Calculated properties

DFT (r2SCAN) predicts that Zr4PtC2 (space group Cmcm) has an interband ε2 (0.5 eV) of 45, an interband ε2 (0.75 eV) of 41, an interband ε2 (1 eV) of 36, an interband ε2 (1.25 eV) of 28, an interband ε2 (1.5 eV) of 21 and an interband ε2 (2 eV) of 13.
DFT (r2SCAN) predicts that YAl2Si2 (space group P-3m1) has an interband ε2 (0.5 eV) of 9.7, an interband ε2 (0.75 eV) of 12, an interband ε2 (1 eV) of 22, an interband ε2 (1.25 eV) of 17, an interband ε2 (1.5 eV) of 15 and an interband ε2 (2 eV) of 14.
DFT (r2SCAN) predicts that Sc6BiAs2P3 (space group C2/m) has an interband ε2 (0.5 eV) of 8.7, an interband ε2 (0.75 eV) of 6.5, an interband ε2 (1 eV) of 11, an interband ε2 (1.25 eV) of 14, an interband ε2 (1.5 eV) of 14 and an interband ε2 (2 eV) of 13.
DFT (r2SCAN) gives RuPt2Au (space group R-3m) an interband ε2 (0.5 eV) of 138, an interband ε2 (0.75 eV) of 116, an interband ε2 (1 eV) of 75, an interband ε2 (1.25 eV) of 49, an interband ε2 (1.5 eV) of 35 and an interband ε2 (2 eV) of 27.
DFT (r2SCAN) gives La2Zn5Sn (space group Cmcm) an interband ε2 (3 eV) of 14 and an interband ε2 (5 eV) of 8.1.
r2SCAN+rVV10 predicts that Ba3IrCl2 (space group C2/m) has an interband ε2 (3 eV) of 8.0 and an interband ε2 (5 eV) of 4.4.
DFT (r2SCAN) gives YMg4Pt (space group Pmma) an interband ε2 (0.5 eV) of 79, an interband ε2 (0.75 eV) of 51, an interband ε2 (1 eV) of 39, an interband ε2 (1.25 eV) of 33, an interband ε2 (1.5 eV) of 29 and an interband ε2 (2 eV) of 16.
DFT (r2SCAN) predicts that V2Ru3Ir3 (space group P-6m2) has an interband ε2 (3 eV) of 35 and an interband ε2 (5 eV) of 11.
DFT (r2SCAN) gives Sc2AgSi2 (space group P4/mbm) an interband ε2 (0.5 eV) of 40, an interband ε2 (0.75 eV) of 29, an interband ε2 (1 eV) of 25, an interband ε2 (1.25 eV) of 20, an interband ε2 (1.5 eV) of 18 and an interband ε2 (2 eV) of 17.
DFT (r2SCAN) gives Y3Rh7Ge4 (space group C2/m) an interband ε2 (0.5 eV) of 84, an interband ε2 (0.75 eV) of 52, an interband ε2 (1 eV) of 36, an interband ε2 (1.25 eV) of 32, an interband ε2 (1.5 eV) of 29 and an interband ε2 (2 eV) of 23.
DFT (r2SCAN) predicts that Y3Ir2 (space group R-3c) has an interband ε2 (3 eV) of 15 and an interband ε2 (5 eV) of 6.3.
DFT (r2SCAN) predicts that Mg8RuZn2 (space group C2/m) has an interband ε2 (0.5 eV) of 116, an interband ε2 (0.75 eV) of 64, an interband ε2 (1 eV) of 41, an interband ε2 (1.25 eV) of 32, an interband ε2 (1.5 eV) of 30 and an interband ε2 (2 eV) of 24.